First-principles data

r2SCAN+rVV10 gives TiNiGe (P-6m2) a density of states within about 0.2 eV of the Fermi level of 0.621 states/eV per atom and a mean Fermi velocity of 3.185 10⁵ m/s.

HSE06 gives IrZrGe (P-6m2) a density of states within about 0.2 eV of the Fermi level of 0.562 states/eV per atom, a mean Fermi velocity of 4.954 10⁵ m/s, a shear modulus (Hill average) of 95.83 GPa, a Young's modulus (Hill average) of 247.9 GPa, an elastic constant C11 of 384.7 GPa and an elastic constant C12 of 187.5 GPa.